Computed values

According to PET-OMat-S (machine-learned potential), a sheet of ReSSe has a formation energy of -0.2 eV/atom.